First-principles data

| Crystal | Space group | Case | Functional | Remark | Result | measured |
|---|---|---|---|---|---|---|
| trigonal Ba₃Y₂MoO₉ | P3̄m1 | - | revTPSS | - | computed band gap Eg 2.1 eV | - |
| cubic Ta₆WSi | Pm3̄ | - | SevenNet-0 (machine-learned potential) | - | vL (polycrystal) 4.322 km s⁻¹; polycrystalline transverse sound velocity 1.924 km s⁻¹; θD^el 249.5 K | - |
| rhombohedral InGaZnO₄ (IGZO) | R3m | +3% shear strain between [11-20] and [1-100] | mBJ | - | me* 0.33 m₀ | unstrained InGaZnO4 (amorphous): electron mass 0.34 m_e |
| monoclinic TaTiSi₄ | P2/c | -1.5% biaxial strain in the (100) plane | DFT (r2SCAN) | - | largest Ta–ligand distance in the first coordination shell 3.211 Å; perpendicular strain ε⊥ along the (100) normal 0.674 % | - |
| orthorhombic AgScInAl | Pmmm | -1.5% uniaxial strain along [010] | SCAN+rVV10 | - | volume per atom 19 Å^3/atom | - |
| monoclinic PdAu₂F₅ | C2/m | +2% uniaxial strain along [100] | OFR2 | doubtful | electronic DOS in a window of about ±0.2 eV centered on the Fermi energy 0.347 states/eV per atom | - |
| magnesium metasilicate post-perovskite | - | +1.2% uniaxial strain along [100] | AK13 | - | me* 0.44 m₀ | - |
| orthorhombic SiSe₂ (silicon diselenide) | Ibam | - | HSE06+D3 | - | absorption edge at α = 10 μm⁻¹ 4.256 eV; reflectance at 589 nm 14.43 %; refractive index at 589 nm 2.225; extinction coefficient at 589 nm 0.000; refractive index at 193 nm 2.603; extinction coefficient at 193 nm 1.142 | - |